First-principles data

At the TPSS level, Nb3V2Ru3 in No. 38 shows a density of states within about 0.4 eV of the Fermi level of 0.948 states/eV per atom.

At the HISS level, a neutral Se vacancy (site 3 of 3) in HfSeTe in Cm (27-atom cell) shows a density of states within about 0.4 eV of the Fermi level of 0.348 states/eV per atom.

According to PBEsol+SOC, UOs2 in P63/mmc has a density of states within about 0.4 eV of the Fermi level of 1.715 states/eV per atom.

At the optB88-vdW level, a neutral palladium-site vacancy (V(Pd)) (site 6 of 7) in Pd14ZnAs in No. 38 (32-atom cell) shows a density of states within about 0.4 eV of the Fermi level of 1.137 states/eV per atom.

According to r²SCAN+D3(BJ)-ATM, neutral antisite tungsten on the titanium sublattice (W(Ti)) in Ta3WTi2C6 in No. 2 (24-atom cell) has a density of states within about 0.4 eV of the Fermi level of 0.298 states/eV per atom.

According to rev-vdW-DF2, Ta2N in No. 162 has a density of states within about 0.4 eV of the Fermi level of 0.374 states/eV per atom.

According to rVV10, an iron substitutional on aluminum (Fe(Al)) in NiCuAl2 in No. 225 (1 in 16) has a density of states within about 0.4 eV of the Fermi level of 0.321 states/eV per atom, a spin polarisation near the Fermi level of -12.49 %, a net spin moment of the cell of 2.909 μB and a largest spin moment on one atom of 2.487 μB.

At the DFT-LDA level, a sulfur substitutional on bromine (S(Br)) in vacancy-ordered double perovskite K2RuBr6 (1 in 24) shows a density of states within about 0.4 eV of the Fermi level of 0.555 states/eV per atom, a spin polarisation near the Fermi level of -45.03 %, a net spin moment of the cell of 4.996 μB and a largest spin moment on one atom of 1.377 μB.

According to SOGGA, a neutral platinum-site vacancy (V(Pt)) (5-fold site) in La2Pt3InSi4 in No. 115 (30-atom cell) has a density of states within about 0.4 eV of the Fermi level of 0.363 states/eV per atom.

At the HSE06 hybrid DFT level, a europium substitutional on strontium (Eu(Sr)) in Sr2Ir3Rh in No. 166 (1 in 8) shows a density of states within about 0.4 eV of the Fermi level of 0.514 states/eV per atom, a spin polarisation near the Fermi level of 11.07 %, a net spin moment of the cell of 6.824 μB and a largest spin moment on one atom of 6.818 μB.

According to HSE06 hybrid DFT, neutral antisite gold on the silver sublattice (Au(Ag)) (site 3 of 3) in Au4Ag3Bi in No. 51 (32-atom cell) (remark: doubtful) has a density of states within about 0.4 eV of the Fermi level of 0.224 states/eV per atom.

According to DFT-LDA, CoPtNi2Al4 in No. 99 has a density of states within about 0.4 eV of the Fermi level of 0.468 states/eV per atom, a spin polarisation near the Fermi level of 2.37 % and a largest spin moment on one atom of 0.266 μB.

According to r2SCAN meta-GGA, AuCu2Sn3 in P-3m1 has a density of states within about 0.4 eV of the Fermi level of 0.311 states/eV per atom.

At the DFT-LDA level, Nb substituting for Mo (next to 6 Ge and 4 Si) in WMo2Ge3Si3 in Cm (1 in 6) shows a density of states within about 0.4 eV of the Fermi level of 0.233 states/eV per atom.

According to BEEF-vdW, HfZrTa2W4C8 in No. 2 has a density of states within about 0.4 eV of the Fermi level of 0.255 states/eV per atom.

At the HSE06 hybrid DFT level, an arsenic substitutional on silicon (As(Si)) (next to 6 Co, 1 Fe and 6 Si) in FeCo3Si4 in No. 146 (1 in 16) shows a density of states within about 0.4 eV of the Fermi level of 0.102 states/eV per atom, a spin polarisation near the Fermi level of 97.84 %, a net spin moment of the cell of 13 μB and a largest spin moment on one atom of 1.292 μB.

At the r2SCAN meta-GGA level, Al substituting for Ge in Mn3Fe2Ge3 in P63/mcm (1 in 12) shows a density of states within about 0.4 eV of the Fermi level of 0.469 states/eV per atom, a spin polarisation near the Fermi level of -33.78 %, a net spin moment of the cell of 54.7 μB and a largest spin moment on one atom of 3.424 μB.

According to r²SCAN+rVV10, CoNi3Cu2Al6 in No. 99 has a density of states within about 0.4 eV of the Fermi level of 0.311 states/eV per atom, a spin polarisation near the Fermi level of 2.48 % and a largest spin moment on one atom of 0.774 μB.

According to GGA-PBEsol, Ba3Sc2O7 in I4/mmm (remark: doubtful: a missing or small moment may come from starting with too little spin, or none) has a density of states within about 0.4 eV of the Fermi level of 0.921 states/eV per atom.

At the TM level, TiTaNbMo6 in No. 149 shows a density of states within about 0.4 eV of the Fermi level of 0.714 states/eV per atom and an energy of mixing from TiTa2Mo6 and TiNb2Mo6 in the P-31m structure of 0.404 meV/atom.

According to r2SCAN meta-GGA, Mg5In2Ga in C2/m has a density of states within about 0.4 eV of the Fermi level of 0.343 states/eV per atom.

According to GGA-PBEsol, a vanadium substitutional on manganese in MnCoNi2 in No. 123 (1 in 8) has a density of states within about 0.4 eV of the Fermi level of 1.270 states/eV per atom, a spin polarisation near the Fermi level of 15.28 %, a net spin moment of the cell of 32.43 μB and a largest spin moment on one atom of 2.748 μB.

According to HSE06 hybrid DFT, UCoAs2 in No. 129 has a density of states within about 0.4 eV of the Fermi level of 0.318 states/eV per atom, a spin polarisation near the Fermi level of 4.40 % and a largest spin moment on one atom of 1.593 μB.

According to rev-vdW-DF2, neutral antisite cobalt on the nickel sublattice (Co(Ni)) (site 3 of 3) in RuCo2Ni3Al6 in No. 107 (24-atom cell) has a density of states within about 0.4 eV of the Fermi level of 0.507 states/eV per atom, a spin polarisation near the Fermi level of 2.65 %, a net spin moment of the cell of 1.444 μB and a largest spin moment on one atom of 0.308 μB.

According to GGA-PBEsol, Fe substituting for Ge in Cu2Sb-type MnAlGe in P4/nmm (1 in 8) has a density of states within about 0.4 eV of the Fermi level of 0.513 states/eV per atom, a spin polarisation near the Fermi level of -7.92 %, a net spin moment of the cell of 15.05 μB and a largest spin moment on one atom of 2.004 μB.

According to r2SCAN meta-GGA, neutral antisite gold on the niobium sublattice (Au(Nb)) (site 3 of 6) in Nb13Au3 in No. 47 (32-atom cell) has a density of states within about 0.4 eV of the Fermi level of 0.957 states/eV per atom.

According to DFT-LDA, a phosphorus substitutional on tellurium (P(Te)) (site 1 of 4) in GeSc2Te4 in No. 160 (6.25% P) has a density of states within about 0.4 eV of the Fermi level of 0.250 states/eV per atom.

At the r²SCAN+rVV10 level, a neutral Pb vacancy in Sr2PbGe2 in Cmmm (30-atom cell) shows a density of states within about 0.4 eV of the Fermi level of 0.393 states/eV per atom.

According to SCAN, a tin substitutional on antimony (Sn(Sb)) (site 1 of 2) in Ca8BiSb5 in No. 82 (1 in 10) has a density of states within about 0.4 eV of the Fermi level of 0.494 states/eV per atom.

At the HISS level, neutral antisite indium on the palladium sublattice (In(Pd)) (site 4 of 5) in MgPd14In in No. 123 (32-atom cell) shows a density of states within about 0.4 eV of the Fermi level of 0.587 states/eV per atom.

According to HSE06 hybrid DFT, a zinc substitutional on aluminum (Zn(Al)) in LaAg3Al2 in No. 191 (1 in 12) has a density of states within about 0.4 eV of the Fermi level of 0.458 states/eV per atom.

According to r2SCAN meta-GGA, a neutral antimony-site vacancy (V(Sb)) (next to 2 B) in InB4Sb5 in No. 8 (30-atom cell) has a density of states within about 0.4 eV of the Fermi level of 0.136 states/eV per atom.